DFT results

- CoIrF6 [R-3], Sb substituting for Co, 1 in 4: BEEF-vdW (remark: doubtful: it includes the strain energy of another functional's geometry) substitution energy E$_{sub}$ -1.19 eV
- PdAuIn2 [P4/mmm], (110) surface, 7.0 Å film: HSE12 (remark: doubtful: the k-mesh, or the interpolation on it, may be too coarse) DOS within ~0.2 eV of E$_F$ 0.270 states/eV per atom
- Ni3AsS, (010) film, about 13 Å thick (on the ordered crystal's own axes): GAM work function 4.66 eV
- BaSr3Cu2O6 [C2]: DFT (r2SCAN) DOS within ~0.4 eV of E$_F$ 0.135 states/eV per atom, enthalpy of mixing ΔH$_{mix}$ from the Immm end members Ba$_2$CuO$_3$ and Sr$_2$CuO$_3$ 18.74 meV/atom
- ZnY$_4$N$_3$ [P6$_3$/mmc], neutral V$_{\mathrm{Zn}}$, periodic cell with 48 atoms: hybrid DFT (HSE06) DOS within ~0.4 eV of E$_F$ 0.296 states/eV per atom
- RhAgF$_5$ [C2/c], neutral V$_{\mathrm{F}}$ (site 3 of 3), 28-atom supercell, elemental reference states: DFT (PBEsol) energy of formation 3.09 eV
- NiAs-type IrSn, Ir-site Bi, dopant: Bi, 8.33%: DFT (r2SCAN) a-axis lattice constant 4.113 angstrom, unit cell dimension c 5.541 angstrom, avg. dopant–NN distance (8 neighbors) 2.961 angstrom, volumetric strain based on volume per atom 4.567 %
- AgSn5 [Fmmm]: DFT (PBEsol) a-axis lattice constant 9.408 angstrom, length of lattice vector b 9.409 angstrom, unit cell dimension c 14.03 angstrom
- Al$_3$MoSc$_4$ [I4/mmm], Ti$_{\mathrm{Sc}}$, 25% Ti doping: hybrid DFT (HSE06) DOS within ~0.4 eV of E$_F$ 0.358 states/eV per atom
- iron trigallide [P4$_2$/mnm], Te$_{\mathrm{Ga}}$ (3-fold site), sublattice concentration 1/24: DFT (PBEsol) (remark: doubtful: the moment doesn't fit the electron count, so bands are partly filled on this k-mesh) total spin moment m$_s$ of the cell 0.860 μ_B, largest local magnetic moment (spin contribution) 0.341 μ_B
- Sn$_{11}$GaAu$_8$Pt$_4$ [C2]: DFT (PBEsol) DOS within ~0.4 eV of E$_F$ 0.395 states/eV per atom
- Sc$_2$YN$_3$(100) slab [Cmcm], 11.4 Å thick film: DFT (PBEsol) valence band maximum below the vacuum level 3.41 eV
- Cu2CdGeSe4 [Pc], neutral Cu-on-Ge antisite, 32-atom cell: hybrid DFT (HSE06) (remark: doubtful: the run may have ended in a false, metastable or unconverged electronic or spin state) computed largest gap near E$_F$ 0.629 eV, computed HOMO-LUMO gap 0.000 eV [experimental value: undoped Cu2CdGeSe4 (α, stannite type, I-42m): band gap 1.29 eV]
- U2Co2Sn [P4/mbm], (100) surface, 3.6 Å film: optPBE-vdW work function 3.06 eV
- Sn$_4$S$_3$SeTe$_4$ [P3m1], Al$_{\mathrm{Sn}}$ (site 1 of 4), sublattice concentration 1/12: HSE06+D3(BJ) DOS within ~0.4 eV of E$_F$ 0.196 states/eV per atom
- Al$_2$In$_3$NP$_4$ [Cm]: MACE-MPA-0+D3(BJ) (machine-learned potential) Hill shear modulus 31.90 GPa, Young's modulus (Voigt–Reuss–Hill average) 85.35 GPa, ν$_{VRH}$ 0.338, Vickers hardness (empirical model) 4.817 GPa, longitudinal sound speed in the polycrystalline material 5.521 km/s, shear sound speed (polycrystalline) 2.733 km/s
- AgZrMg(101) slab [P4/nmm], 12.6 Å thick film: HSE12 DOS within ~0.2 eV of E$_F$ 0.362 states/eV per atom
- GaVO4 [Pnc2]: DD-RSH-CAM computed largest gap near E$_F$ 4.276 eV, computed HOMO-LUMO gap 4.276 eV
- AgAu$_5$ [Cmmm], Cu$_{\mathrm{Ag}}$, sublattice concentration 1/6: DFT (PBEsol) substitution energy E$_{sub}$ 0.15 eV
- PdPt$_2$Y [P4/mmm], neutral Pd$_{\mathrm{i}}$, 32-atom supercell, elemental reference states: hybrid DFT (HSE06) (remark: doubtful: it includes the strain energy of another functional's geometry) energy of formation 2.04 eV
- Pb$_{13}$SbSn$_2$S$_{16}$ [P1]: WC (remark: doubtful) largest local magnetic moment (spin contribution) 0.049 μ_B
- TaNbC2 [R3m], neutral C vacancy (site 1 of 2), 28-atom cell: hybrid DFT (HSE06) DOS within ~0.4 eV of E$_F$ 0.197 states/eV per atom
- Ba2SnBiO6 [Fm-3m], Fe substituting for Bi, 1 in 4: DFT (PBEsol) DOS within ~0.4 eV of E$_F$ 0.086 states/eV per atom, degree of spin polarisation around E$_F$ -7.82 %, total spin moment m$_s$ of the cell 4.78 μ_B, largest local magnetic moment (spin contribution) 3.815 μ_B
- PdK$_4$As$_2$(0001) slab [R-3m], 9.2 Å thick film: BLYP work function 1.64 eV